Crystal; System; Theory; Remark; Result
O_i in amorphous Ga2O3; at a site where it rests at charge 0 as a peroxide ion, with O bonded to Ga at 1.88 Å, Ga at 2.15 Å, and O bonded to Ga at 1.98 Å, Ga at 2.08 Å; HSE06 (relaxed in HSE06); "a learned potential made the glass; not checked against measurements, and a related check on crystals missed; the RPA puts such levels lower in energy; one site in one model"; transition level ε(0/-2) measured down from the CBM 1.78 eV
non-crystalline HfO2 with 6.7 surface OH groups per square nanometer; "(cyclopentadienyl)tris(dimethylamido)hafnium adsorbed on a full inhibitor layer of trichloro(propyl)silane (bound by Si(nPr)Cl3 + H* → SiC3H7Cl2* + HCl; 2.5 per nm²), 1.19 nm² cell"; ωB97M-V//r2SCAN+rVV10; "not checked against measurements; one patch of a glass that a learned potential made"; adsorption energy for molecular (undissociated) adsorption, negative if favorable -0.94 eV
polar orthorhombic (Pca21) ZrO2; (101) film at -2% biaxial strain, single domain, axis 1 the long one and 3 along the polarization as counted from fluorite; DFT-r2SCAN; not checked against measurements; "stiffness matrix element C11 398 GPa; stiffness matrix element C22 377 GPa; stiffness matrix element C33 381 GPa; stiffness matrix element C23 130 GPa; stiffness matrix element C13 119 GPa; stiffness matrix element C12 167 GPa"
bond cleavage in gaseous PtF2⁻ yielding PtF⁻ and a neutral F atom; -; ωB97M-V//ωB97X-D3(BJ); not checked against measurements; ΔE_diss(0 K) 5.48 eV